## K4H2ClBr (space group P2/m), -1.5% biaxial strain in the (001) plane
HSE results
computed minimum direct band gap: 4.750 eV
E(ε) − E(0): 1.099 meV per atom
half-trace of the in-plane stress tensor (compression negative): -0.414 GPa